DFT results

trigonal ordered MoS1.5Se0.5 (P3m1, trigonal), P_{S} (site 3 of 3), 1-in-12 replacement by PBE+D3(BJ) => cell parameter a 3.191 Å, c-axis length 11.98 Å, average nearest-neighbor distance at the 3-coordinate dopant site 2.418 Å, change in average atomic volume -1.191 %
(0 1 0) monoclinic PdSi2Ti surface (P21/m, monoclinic), film thickness 3.5 Å by DFT (PBEsol) => workfunction 4.62 eV
tetragonal CdCl6Cs2Pb (P4/mmm, tetragonal), Se_{Cl} (next to 1 Cd and 1 Pb), 1-in-24 replacement by HSE06@PBE => total magnetization of the cell 1 μ_B, maximum local spin moment 0.359 μ_B
rhombohedral AsCdHgI (R3m, rhombohedral), v_{Hg}⁰, 28 atoms per supercell by WC (remark: doubtful: the moment doesn't fit the electron count, so bands are partly filled on this k-mesh) => calculated HOMO-LUMO gap 0.000 eV
Ti2SiGe (Cmmm), Nb substituting for Ti, 12.5% Nb by DFT (PBEsol) => density of states within about 0.4 eV of the Fermi energy 0.611 states/eV per atom
TaB2 (Cmmm) by DFT (PBEsol) => density of states within about 0.4 eV of the Fermi energy 0.330 states/eV per atom
(11-20) rhombohedral ordered AlP0.5As0.5 surface (R3m, rhombohedral), film thickness 7.9 Å by revPBE+D3(BJ) (remark: doubtful: it includes the strain energy of another functional's geometry) => surface formation energy 1.16 J/m^2
orthorhombic Al8CuPt3 (Cmmm, orthorhombic), Ga_{Al} (next to 4 Pt), 1-in-16 replacement by DFT (PBE) => density of states within about 0.4 eV of the Fermi energy 0.367 states/eV per atom